DFT results

According to r2SCAN, Ir3Ni13 [Amm2] has a mean Bader charge (Ni) of 0.11 e and a mean Bader charge (Ir) of -0.47 e.
At the r2SCAN level, Ge2Ir [Pnnm] shows a mean Bader charge (Ir) of -0.79 e and a mean Bader charge (Ge) of 0.39 e.
According to r2SCAN+rVV10, Cl5Li2Y [Cmcm] has a mean Bader charge (Li) of 0.92 e, a mean Bader charge (Y) of 2.19 e and a mean Bader charge (Cl) of -0.80 e.
At the r2SCAN+rVV10 level, C5H4ClNO2 [P21/c] shows a mean Bader charge (C) of 0.53 e, a mean Bader charge (H) of 0.35 e, a mean Bader charge (O) of -1.24 e, a mean Bader charge (N) of -1.35 e and a mean Bader charge (Cl) of -0.19 e.
According to r2SCAN, Pd4Sc3Si4 [Immm] has a mean Bader charge (Sc) of 1.61 e, a mean Bader charge (Pd) of -0.94 e and a mean Bader charge (Si) of -0.27 e.
At the r2SCAN level, Pt3Bi2Te2 [C2/m] shows a mean Bader charge (Pt) of -0.60 e, a mean Bader charge (Bi) of 0.66 e and a mean Bader charge (Te) of 0.23 e.
According to r2SCAN+U, NaNpI6 [R-3] has a mean Bader charge (Na) of 0.87 e, a mean Bader charge (Np) of 1.89 e and a mean Bader charge (I) of -0.46 e.
According to r2SCAN+rVV10, Br6GePbTl2 [P21/c] has a mean Bader charge (Tl) of 0.70 e, a mean Bader charge (Pb) of 1.18 e, a mean Bader charge (Ge) of 1.02 e and a mean Bader charge (Br) of -0.60 e.